compound; system; functional; remark; ¹⁷O NMR quadrupolar coupling parameter C_Q [MHz]; asymmetry parameter η of the electric field gradient tensor
amorphous InGaZnO₄ with a low mass density of 5.24 g cm⁻³; "O atom (bonded to 1 In and 2 Ga; 3.10 Å from the defect) at an O vacancy holding two H (charge 0; as two H on metals; the missing O was bonded to 2 In and 2 Zn; nearest metals In at 1.9 Å, In at 2.2 Å, Zn at 2.3 Å, Zn at 2.3 Å and Ga at 3.4 Å)"; r2SCAN; "such values missed their lab check; a learned potential made the glass"; 4.99; 0.32